Computed values

Formula; Theory; Shortest interatomic distance to Ni at the equilibrium adsorption site (lowest in energy) [angstrom]; zad − z_top(clean) at the lowest-energy site [angstrom]; Bader charge q in the most favorable site [e]; abs(ms) of the adatom from Hirshfeld partitioning, lowest-energy adsorption site [Bohr magnetons]; ΔE(hcp − fcc) [eV]
one Cu adatom on the Ni(111) surface biaxially compressed by 1.5%; RPBE; 2.41; 1.92; 0.09; 0.05; 0.016